Simulation summary

a Si dangling bond (backed by two Si and one O) near the interface of SiO2 on Si0.75Ge0.25(001) strained to Si, 0.7 Å into the Si0.75Ge0.25 from interface 2, total charge 0, reaction: Si• + HF → Si-F + H | RPBE (remark: one path at one site in one model; not checked against measurements) | ΔE of reaction, isolated reactants to isolated products 0.64 eV